formula; symmetry; system; theory; result
PbCd2SnS4; Pmmm; -; PET-MAD-S 1.6 (machine-learned potential); "polycrystalline shear modulus in the Voigt-Reuss-Hill approximation 28.51 GPa; polycrystalline Young's modulus (Hill) 73.74 GPa; Poisson's ratio (Voigt–Reuss–Hill average) 0.293; polycrystalline P-wave velocity 3.990 km/s; polycrystalline transverse sound velocity 2.157 km/s; elastic Debye temperature θ_D 252.0 K"
PtPdV6Si4; Pm, no. 6; -1% [010] uniaxial strain; HSE12s; average DOS within approximately ±0.4 eV of the Fermi level 0.427 states/eV per atom